First-principles data

RbAg2CuS2 (I4/mmm), on the lattice of RbNa2CuS2 by MACE-MPA-0 (machine-learned potential) → min. optical phonon freq. at Γ (imag. as negative) -36.67 1/cm
InGaN2 (P-4m2) by PBEsol on HSE06 bands + SOC → μ$_{h}$ (⊥ c, 300 K) 133.2 cm²/(V s), 300 K hole mobility along the crystallographic c axis 108.8 cm²/(V s), ⟨μ$_{h}$⟩ in the strained plane (300 K) 121.0 cm²/(V s), hole mobility μ$_{h}$ normal to the plane of strain at 300 K 133.2 cm²/(V s)
ordered Mg$_{0.5}$Zn$_{0.5}$BeS$_{2}$ (P$\bar{4}$2m) by GGA-PBEsol → average electron effective mass 0.53 m0
LaScF6 (Fm-3m) by BEEF-vdW → E$_{form}$ -4.16 eV/atom
Nb$_{2}$Fe$_{3}$Co (R$\bar{3}$m) by r²SCAN-L → total magnetic moment per atom 0.66 Bohr magnetons per atom
TiAs (P-6m2), -3% biaxial strain in the (0001) plane, other dimensions held by GGA-PBEsol → electronic density of states near the Fermi level (within about 0.2 eV) 0.847 states/eV per atom, mean Fermi velocity ⟨v$_{F}$⟩ 2.599 10⁵ m/s, spin polarization near the Fermi level -24.57 %, highest spin magnetic moment among all atomic sites 0.453 μB, strain energy 24.38 meV/atom, mean in-plane stress σ$_{∥}$ (positive = tensile) -7.928 GPa
Ag$_{8}$TeF$_{6}$ (R$\bar{3}$) by SevenNet-0 (machine-learned potential) → Hill-averaged shear modulus G$_{H}$ 12.72 GPa, VRH-averaged elastic modulus E 35.44 GPa, C$_{11}$ 62.82 GPa, C$_{12}$ 38.55 GPa, C$_{13}$ 57.15 GPa, C$_{33}$ 113.7 GPa
WCu$_{2}$ (I4/mmm), on the lattice of TaCu2 by BEEF-vdW (remark: without LO-TO splitting) → top zone-centre optical mode 201 1/cm
K$_{2}$CaPbBr$_{6}$ (R3) by HSE06 → min. optical phonon freq. at Γ (imag. as negative) 39.08 1/cm
CVMo (P2/m) by GGA-PBEsol → atomic volume 11.4 A^3/atom
ZnIn2GeN4 (I-42m) by LDA → E$_{form}$ -0.44 eV/atom
In$_{3}$C$_{2}$ (R$\bar{3}$m) by r²SCAN → min. optical phonon freq. at Γ (imag. as negative) 56.38 1/cm
ordered Hg$_{0.25}$Zn$_{0.25}$Cd$_{0.5}$S$_{0.25}$Se$_{0.75}$ (Cm) by GGA-PBEsol → atomic volume 25.8 A^3/atom
ordered Si$_{0.5}$Ge$_{0.5}$ (Imm2), at 1.5 GPa by HSE06 → calculated lowest direct band-gap energy E$_{dir}$ 0.853 eV
ordered In$_{0.125}$Ga$_{0.5}$Al$_{0.375}$N (R3m) by r²SCANh+SOC → calculated lowest direct band-gap energy E$_{dir}$ 2.155 eV
ordered Sr$_{0.75}$Ca$_{0.25}$O (Pm$\bar{3}$m) by sX-LDA → calculated lowest direct band-gap energy E$_{dir}$ 4.574 eV
ZrSn2Ga (I4/mmm) by HSEsol → C$_{44}$ 6.96 GPa
CoNi$_{2}$Al$_{3}$ (P$\bar{3}$m1) by SevenNet-l3i5 (machine-learned potential) → atomic volume 11.9 A^3/atom
AgGa$_{2}$AsTe$_{2}$ (I$\bar{4}$m2) by PBE0+SOC → calculated lowest direct band-gap energy E$_{dir}$ 1.085 eV
Ge5Si3 (Pm), +1.2% biaxial strain in the (001) plane by GFN1-xTB (tight binding) (remark: without LO-TO splitting) → top zone-centre optical mode 323 1/cm
MnSi$_{4}$ (I4/mmm) by r²SCAN → atomic volume 14.7 A^3/atom
Ti$_{2}$VSi$_{3}$ (Amm2) by PET-OMat-S (machine-learned potential) → min. optical phonon freq. at Γ (imag. as negative) 147.5 1/cm
GaAl3N3As (P3m1), -2.4% biaxial strain in the (0001) plane by HSE12s → min. optical phonon freq. at Γ (imag. as negative) 55.37 1/cm
full-Heusler Ba$_{2}$AuSb, +1.5% biaxial strain in the (001) plane by r²SCAN → strain energy 3.458 meV/atom, mean in-plane stress σ$_{∥}$ (positive = tensile) 1.129 GPa
Zr$_{3}$HfCN$_{3}$ (Amm2), on the lattice of Zr3NbCN3 by r²SCAN → electronic density of states near the Fermi level (within about 0.2 eV) 0.263 states/eV per atom
BaSrHgP$_{2}$ (Cmc2$_{1}$) by r²SCAN0+SOC → calculated lowest direct band-gap energy E$_{dir}$ 1.807 eV
Rh$_{3}$Cd$_{2}$Sb (P$\bar{3}$m1) by GGA-PBEsol → min. optical phonon freq. at Γ (imag. as negative) 84.84 1/cm
W4Nb3Mo (Cm) by HSE06 → calculated bandgap energy 0.00 eV
La$_{2}$CdCuSi$_{2}$ (P$\bar{6}$m2) by LDA → E$_{form}$ -0.54 eV/atom
CaZn$_{3}$SeTe$_{3}$ (R3m), +1.6% biaxial strain in the (0001) plane by GGA-PBEsol → atomic volume 30.1 A^3/atom
Al$_{2}$AsPSe$_{6}$Te$_{2}$ (P1) by r²SCAN50 → calculated bandgap energy 3.06 eV
MoVTe$_{4}$ (P$\bar{6}$m2), -1.5% uniaxial strain along [1-100] by r²SCAN+rVV10 → highest spin magnetic moment among all atomic sites 1.234 μB, strain energy 1.862 meV/atom, uniaxial stress (tension positive) -1.538 GPa